Compound & System & Method & Result \\
\hline
CsCl-type ScAg & XPS Ag 3d signal, reference: silver, in space group 225 & r²SCAN & binding energy from the Fermi level 368.71 eV; binding energy shift 0.41 eV; initial state part of the shift 0.73 eV; screening part of the shift -0.32 eV \\
C49 zirconium disilicide & XPS Si 2p3/2 signal & HSE06 & binding energy from the Fermi level 99.41 eV \\